[PBEsol] Cs4Cl3Br(100) surface (space group I4/mmm), 10.5 Å thick: E_surf = 0.09 J/m^2